Calculated properties

As measured, VOF (rutile, P42/mnm) has a Curie-Weiss temperature of -10 K. Within r²SCAN+U, orthorhombic vanadium(III) oxyfluoride [Pnma] is found to have a Curie temperature of 32 K, a mean field temperature of 65 K, a Curie Weiss temperature of 65 K and a magnon bandwidth of 33 meV.
Within DFT-r2SCAN, monoclinic ZrCu₂Se₂S [C2/m] is found to have a field gradient Vzz (Zr) of -3.95 ×10²¹ V/m², a field gradient's asymmetry (Zr) of 0.98, a quadrupole coupling size (Zr) of 16.8 MHz, a highest NQR line (Zr) of 4.46 MHz, a field gradient Vzz (S) of 4.86 ×10²¹ V/m² and a field gradient's asymmetry (S) of 0.64.
Within r²SCAN+rVV10, orthorhombic TaCs₃S₄ [Pnma] is found to have a mean electron mass of 2.20 m_e.
orthorhombic MgLaSi [Pnma] was studied in DFT-r2SCAN, where its mean Bader basin volume (La) equals 25.4 Å³, its mean Bader basin volume (Mg) equals 8.3 Å³ and its mean Bader basin volume (Si) equals 39.5 Å³.
K2Sc2ZrS6 [C2/m] was studied in r²SCAN+rVV10, where its mean Bader charge (K) equals 0.82 e, its mean Bader charge (Sc) equals 1.88 e, its mean Bader charge (Zr) equals 2.23 e and its mean Bader charge (S) equals -1.27 e.
rhombohedral SnFe₈Ti₃ [R3m] was studied in DFT-r2SCAN, where its bulk modulus equals 139 GPa.
tetragonal MnZn₂AgS₄ [I4̄2m] was studied in DFT-r2SCAN, where its resistivity times mean free path along worst axis equals 59.9 ×10⁻¹⁶ Ω m² and its spin polarisation of current equals 100 %.
Na2Ni2TiS4 [C2/m] was studied in DFT-r2SCAN, where its states at the Fermi level equals 0.38 per eV per atom.